DFT results

Formula & Space group & System & Functional & Remark & Result \\
\hline
surface step TiI4* + H* → TiI3* + HI* on the N/Ti-terminated (100) face of TiN & - & - & harmonic transition-state theory on rev-vdW-DF2 & this method missed its lab check on barriers; a lower path, on which other bonds change too, may exist; DFT didn't follow the whole path & log10 of the backward rate constant in s⁻¹ (300 °C, per site at unit coverages) 6.8 \\
4H-silicon carbide & - & point defect Al$_\text{Si}$, h configuration on the Si sublattice, M(q = 0) = 1 μ_B, M(q = -1) = 0 μ_B & HSE06 & - & mass-weighted displacement ΔQ between the charge states (0/-1) 0.49 amu^½ Å; largest displacement of an atom between the charge states (0/-1) 0.04 Å \\
reaction Cu(dmap)2* → Cu(CH3N(CH3)CH2C(CH3)O)(dmap)* + H* on Al-terminated θ-CuAl2(001) precovered with 1.1 dmap per nm² & - & 1.83 nm² cell, dmap: 1-dimethylamino-2-propoxide & rev-vdW-DF2 & this method missed its lab check on clean surfaces' barriers; the surface itself rearranges & activation barrier from the adsorbed reactant 1.53 eV; energy of the transition state relative to the gas-phase reactant -2.75 eV \\
zinc blende AlN with Mg on 12.5% of the cation sites and Ti on 12.5% of the cation sites & - & stress-free, one quasi-random Al36Mg6Ti6N48 cell & r2SCAN & not checked against measurements & energy relative to the wurtzite phase 36.6 meV per formula unit \\
(2×2)-O_fcc/Ir(111) at θ_O = 0.25 & - & surface Ir atom (bonded to 9 Ir, and to C of the adsorbate; 1.0 Å below the adsorbate-free surface's top heavy atom) beside intact adsorbed Mo(CO)6, surface coverage 0.98 nm⁻² & PBEsol ΔSCF on r2SCAN+rVV10 geometries & its lab check passed, but had no case like this; partly dissociated, with a bond stretched by over 18%; at best metastable, as a reacted form is lower; a bond of the surface opens & core-level Ir 4f7/2 binding energy (from the Fermi level, calibrated to one measured line) 61.12 eV; core-level Ir 4f7/2 binding-energy shift (relative to the substrate's own line) 0.31 eV \\
In-Ga-Zn oxide (amorphous, 2:1:1 metal atomic ratio) & - & O atom (bonded to 3 In and 1 Zn; 2.73 Å from the defect) at interstitial H (charge -1; as H on metal; nearest metals In at 1.7 Å, Zn at 2.3 Å, Ga at 3.0 Å, In at 3.4 Å and In at 3.4 Å) & HSE06 on r2SCAN geometries & such values missed their lab check; a learned potential made the glass; usually not the lowest form at this charge & quadrupole coupling C_Q of ¹⁷O 3.31 MHz \\
α-Al2O3 & R-3c & interstitial Ir, net spin 0 μB at charge -1 and 1 μB at charge -2 & HSE06 + one-dimensional multiphonon theory & the same atoms are lower as another defect; one vibration describes it poorly; such values missed their lab check badly, and real capture can be far faster & direct multiphonon capture cross-section at 300 K (electron capture at charge -1) 6.1e-24 cm²; direct multiphonon capture cross-section at 450 K (electron capture at charge -1) 4.8e-21 cm²; direct multiphonon capture coefficient at 300 K (electron capture at charge -1) 1.1e-16 cm³/s \\
reaction AlCpCl* → Al(Cp)* + Cl* on Al/Co-terminated CoAl(110) & - & - & rev-vdW-DF2 & - & Al-Cl distance in the transition state (breaking bond) 2.79 Å; magnitude of the transition state's imaginary frequency (rigid slab) 103 cm-1; net Bader charge on the adsorbate in the transition state -0.57 e; zero-point correction to the forward barrier -0.02 eV \\